When the complex formed by a Si-on-Zr substitution and a La-on-Zr substitution in monoclinic zirconium oxide (space group No. 14) (charge 0, spin 1/2, about C1 symmetry, nucleus: Zr with 7 O at 2.03 to 2.24 Å, 2.22 Å from the atom with the most spin) is calculated with PBEsol on HSE06 geometries (remark: a lower, rearranged state exists; the isotropic part lacks core polarization), the axial ⁹¹Zr hyperfine coupling b (A∥ = a + 2b) is 0.36 MHz.